Computed values

1. reaction SiOCH3* → CH3O* + Si* on Si-terminated ZrSi2(021) (axes c < a < b): harmonic transition-state theory on optB88-vdW//rev-vdW-DF2 (remark: the same calculation in rev-vdW-DF2 missed its lab check on barriers) log10 of the forward rate coefficient in s⁻¹ at 200 °C 1.6, log10 of the forward rate coefficient in s⁻¹ at 300 °C 3.3, log10 of the forward rate coefficient in s⁻¹ at 400 °C 4.6, log10 k_b (s⁻¹ per site, unit coverages) at 300 °C -0.4
2. the reaction Rh(MeCp)(chd)* → Rh(chd)* + (MeCp)* on Rh(111) precovered with 5.7 NH per nm², 1.57 nm² cell, chd: 1,3-cyclohexadiene: harmonic transition-state theory on rev-vdW-DF2 (remark: this method missed its lab check on clean surfaces' barriers; the barrier may be far too high, as the path may not begin at the reactant's lowest pose; DFT didn't follow the whole path; may be too fast, as any rise to the separated fragments isn't counted) log10 of the forward rate coefficient in s⁻¹ at 200 °C -3.9, log10 of the forward rate coefficient in s⁻¹ at 300 °C -1.1, log10 of the forward rate coefficient in s⁻¹ at 400 °C 0.8, log10 γ (reaction probability per gas-phase collision with the surface, no blocking by the layer, 300 °C) -11.6
3. bond cleavage in HCHO* yielding HCO* and H* on the (0001) facet of Ru after preadsorption of 1.9 C5H4Et per nm², surface cell area 1.59 nm²: harmonic transition-state theory on RPBE//rev-vdW-DF2 log10 of the forward rate coefficient in s⁻¹ at 200 °C 12.6, log10 of the forward rate coefficient in s⁻¹ at 300 °C 12.7, log10 of the forward rate coefficient in s⁻¹ at 400 °C 12.8
4. elementary step Ir(MeNC(Me)NMe)(CO)2* → Ir(CH3NC(CH3)NCH2)(CO)2* + H* on a C2H5-precovered (5.0 nm⁻²) Ir(111) slab, 1.61 nm² cell, Me-amd: N,N'-dimethylacetamidinate: harmonic transition-state theory on RPBE//rev-vdW-DF2 (remark: may be too fast, as any rise to the separated fragments isn't counted; the reactant is unbound in this method, so this means little) log10 of the forward rate coefficient in s⁻¹ at 200 °C 4.0, log10 of the forward rate coefficient in s⁻¹ at 300 °C 5.7, log10 of the forward rate coefficient in s⁻¹ at 400 °C 6.9